[PBE+D3(BJ)] tetragonal perovskite PbVO3, AFM, alternating (110) planes: volumetric mass density = 7.455 g/cm^3, mean distance to the closest neighbouring atom = 1.942 Å
[DFT-PBEsol] Ca2HfNbO6 in P4/mmm: volumetric mass density = 5.711 g/cm^3, mean distance to the closest neighbouring atom = 2.168 Å, cell parameter a = 4.021 Å, lattice parameter c = 8.048 Å, avg. NN distance at the Ca site (12 neighbors) = 2.844 Å
[DFT-PBE] PrPdInO4 in I4mm: volumetric mass density = 7.589 g/cm^3, mean distance to the closest neighbouring atom = 2.165 Å, cell parameter a = 3.995 Å, lattice parameter c = 11.69 Å, avg. NN distance at the Pr site (4 neighbors) = 2.343 Å
[DFT-PBEsol] YGaInN3 in P3m1: volumetric mass density = 7.224 g/cm^3, mean distance to the closest neighbouring atom = 2.268 Å, cell parameter a = 3.279 Å, lattice parameter c = 7.786 Å, avg. NN distance at the Ga site (6 neighbors) = 2.216 Å
[PBE+D3(BJ)] Zr3NbSe8 in Pmm2: volumetric mass density = 5.664 g/cm^3, mean distance to the closest neighbouring atom = 2.582 Å, cell parameter a = 3.650 Å, b-axis length = 10.73 Å, lattice parameter c = 7.473 Å, avg. NN distance at the Nb site (6 neighbors) = 2.617 Å
[rev-vdW-DF2] CuSnO2 in P4mm: volumetric mass density = 5.730 g/cm^3, mean distance to the closest neighbouring atom = 2.032 Å, cell parameter a = 3.850 Å, lattice parameter c = 4.190 Å, avg. NN distance at the Cu site (4 neighbors) = 1.956 Å
[DFT-PBE] B2 FeCo: volumetric mass density = 8.308 g/cm^3, mean distance to the closest neighbouring atom = 2.461 Å, cell parameter a = 2.841 Å, avg. NN distance at the Co site (8 neighbors) = 2.461 Å [measured: density 8.2 g/cm³ (wairauite), a = 2.86 Å (wairauite)]
[DFT-PBEsol] SrCaZr2O6 in P4/mmm: volumetric mass density = 4.866 g/cm^3, mean distance to the closest neighbouring atom = 2.218 Å, cell parameter a = 4.108 Å, lattice parameter c = 8.214 Å, avg. NN distance at the Zr site (6 neighbors) = 2.054 Å